Computed values

Within r2SCAN, HfZr2NbO8 (Amm2) is found to have a ρ_calc of 7.265 g/cc, a mean nearest-neighbor separation of 2.051 Å, a lattice parameter a of 3.585 Å, a unit-cell parameter b of 7.158 Å, a c of 10.37 Å and an average distance from the Nb site to its 4 nearest neighbors of 2.031 Å.
trigonal In4YB3N8 (No. 156) was studied in PBEsol, where its ρ_calc equals 5.963 g/cc, its mean nearest-neighbor separation equals 1.841 Å, its lattice parameter a equals 3.216 Å, its c equals 21.54 Å and its average distance from the B site to its 4 nearest neighbors equals 1.816 Å.
Within rVV10, trigonal Y2Ge2O5 (No. 164) is found to have a ρ_calc of 4.934 g/cc, a mean nearest-neighbor separation of 2.317 Å, a lattice parameter a of 3.499 Å, a c of 12.79 Å and an average distance from the Y site to its 3 nearest neighbors of 2.161 Å.
cubic In2Cu (No. 225) (-0.8% uniaxial strain along [001]) was studied in PBEsol, where its ρ_calc equals 7.968 g/cc, its mean nearest-neighbor separation equals 2.707 Å, its minimum distance from In to its nearest neighbors equals 2.707 Å, its distance from In to its farthest first-shell neighbor equals 2.707 Å and its strain averaged over the two transverse directions equals 0.190 %.
Within r2SCAN, tetragonal ordered SrZr0.5Ti0.5O3 (No. 123) is found to have a ρ_calc of 5.190 g/cc, a mean nearest-neighbor separation of 2.151 Å, a lattice parameter a of 5.688 Å, a c of 4.058 Å and an average distance from the Sr site to its 12 nearest neighbors of 2.853 Å.
Within PBEsol, rhombohedral CuZr (No. 166) is found to have a ρ_calc of 7.393 g/cc, a mean nearest-neighbor separation of 2.806 Å, a lattice parameter a of 3.022 Å, a c of 13.18 Å and a shortest interatomic distance involving Cu of 2.806 Å. Experiment gives CuZr (amorphous, metallic glass) a density of 7.33 g/cm³.
orthorhombic LiCrNbO4 (No. 74) was studied in LDA, where its ρ_calc equals 5.018 g/cc, its mean nearest-neighbor separation equals 1.939 Å, its lattice parameter a equals 5.890 Å, its unit-cell parameter b equals 5.927 Å, its c equals 8.184 Å and its average distance from the Cr site to its 6 nearest neighbors equals 1.975 Å.
Within PBE, rhombohedral In4AlN2As3 (No. 160) is found to have a ρ_calc of 5.456 g/cc, a mean nearest-neighbor separation of 2.360 Å, a lattice parameter a of 3.938 Å, a c of 50.24 Å and an average distance from the N site to its 4 nearest neighbors of 2.293 Å.
orthorhombic MgCo2O3 (No. 36) was studied in PBEsol, where its ρ_calc equals 4.805 g/cc, its mean nearest-neighbor separation equals 1.899 Å, its lattice parameter a equals 3.187 Å, its unit-cell parameter b equals 16.18 Å, its c equals 5.100 Å and its average distance from the Co site to its 4 nearest neighbors equals 1.949 Å.
Within PBE, LuNi2Si2 (I4/mmm) is found to have a ρ_calc of 7.921 g/cc, a mean nearest-neighbor separation of 2.437 Å, a lattice parameter a of 3.920 Å, a c of 9.511 Å and an average distance from the Lu site to its 16 nearest neighbors of 3.048 Å.
tetragonal TaVFe2 (No. 123) was studied in PBEsol, where its ρ_calc equals 11.44 g/cc, its mean nearest-neighbor separation equals 2.474 Å, its lattice parameter a equals 2.800 Å, its c equals 6.363 Å and its average distance from the Fe site to its 13 nearest neighbors equals 2.637 Å.
tetragonal Cu3Se2 (No. 99) was studied in r2SCAN, where its ρ_calc equals 6.904 g/cc, its mean nearest-neighbor separation equals 2.440 Å, its lattice parameter a equals 3.826 Å, its c equals 5.727 Å and its average distance from the Se site to the atoms in its nearest-neighbour shell equals 2.546 Å. Measurements on Cu3Se2 (umangite, P-421m) find a density of 6.604 g/cm³ (X-ray density).
Within r2SCAN, orthorhombic Ta2S5 (No. 65) is found to have a ρ_calc of 4.955 g/cc, a mean nearest-neighbor separation of 2.377 Å, a lattice parameter a of 4.820 Å, a unit-cell parameter b of 15.36 Å, a c of 4.728 Å and an average distance from the S site to the atoms in its nearest-neighbour shell of 2.423 Å.
Within PBEsol, orthorhombic FePdPtNi (No. 47) is found to have a ρ_calc of 13.17 g/cc, a mean nearest-neighbor separation of 2.626 Å, a lattice parameter a of 3.631 Å, a unit-cell parameter b of 3.794 Å, a c of 3.807 Å and an average distance from the Pd site to its 12 nearest neighbors of 2.648 Å.
zinc-blende CdSe (+3% uniaxial strain along [001]) was studied in PBE, where its ρ_calc equals 5.301 g/cc, its mean nearest-neighbor separation equals 2.691 Å, its minimum distance from Cd to its nearest neighbors equals 2.691 Å, its distance from Cd to its farthest first-shell neighbor equals 2.691 Å and its strain averaged over the two transverse directions equals -1.211 %. As measured, unstrained CdSe (sphalerite, F-43m) has a density of 5.674 g/cm³.
6H-SiC (No. 186) was studied in PBEsol, where its ρ_calc equals 3.223 g/cc, its mean nearest-neighbor separation equals 1.885 Å, its lattice parameter a equals 3.078 Å, its c equals 15.10 Å and its shortest interatomic distance involving Si equals 1.884 Å. As measured, SiC (P63mc) has a density of 3.2 g/cm³ (α (6H)) and a = 3.081, c = 15.17 Å (6H, 300 K).
rhombohedral ordered In0.5Ga0.5As (No. 166) was studied in PBE, where its ρ_calc equals 6.409 g/cc, its mean nearest-neighbor separation equals 2.748 Å, its lattice parameter a equals 3.945 Å, its c equals 19.29 Å and its average distance from the As site to its 6 nearest neighbors equals 2.790 Å.
Within PBEsol, hexagonal Ni2Ge (No. 194) is found to have a ρ_calc of 9.201 g/cc, a mean nearest-neighbor separation of 2.365 Å, a lattice parameter a of 3.974 Å, a c of 5.014 Å and an average distance from the Ge site to its 11 nearest neighbors of 2.508 Å. In experiments on Ni2Ge (P63/mmc), a = 3.95, c = 5.04 Å (NiAs type, composition may deviate from nominal).
Within PBEsol, Pb2HfSnO6 (I4mm) is found to have a ρ_calc of 9.646 g/cc, a mean nearest-neighbor separation of 2.137 Å, a lattice parameter a of 5.799 Å, a c of 8.268 Å and an average distance from the Hf site to its 6 nearest neighbors of 2.073 Å.
tetragonal Ni3AgIn2 (No. 107) was studied in PBEsol, where its ρ_calc equals 9.175 g/cc, its mean nearest-neighbor separation equals 2.539 Å, its lattice parameter a equals 3.864 Å, its c equals 12.45 Å and its average distance from the Ag site to its 9 nearest neighbors equals 2.675 Å.
Within r2SCAN, tetragonal Sr2LaNbO6 (No. 123) is found to have a ρ_calc of 5.181 g/cc, a mean nearest-neighbor separation of 2.257 Å, a lattice parameter a of 4.325 Å, a c of 8.622 Å and an average distance from the La site to its 6 nearest neighbors of 2.249 Å.
monoclinic AuGaSeTe (No. 9) was studied in PBEsol, where its ρ_calc equals 7.356 g/cc, its mean nearest-neighbor separation equals 2.527 Å, its lattice parameter a equals 8.541 Å, its unit-cell parameter b equals 8.509 Å, its c equals 7.202 Å and its cell angle beta (conventional cell) equals 125.3 deg.
Within PBE+D3(BJ), rhombohedral ordered TaS0.5Se1.5 (No. 160) is found to have a ρ_calc of 8.486 g/cc, a mean nearest-neighbor separation of 2.533 Å, a lattice parameter a of 6.788 Å and a c of 18.56 Å.
HfSiC2 (P3m1) was studied in PBEsol, where its ρ_calc equals 7.401 g/cc, its mean nearest-neighbor separation equals 1.973 Å, its lattice parameter a equals 3.283 Å, its c equals 16.63 Å and its average distance from the Hf site to its 4 nearest neighbors equals 2.117 Å.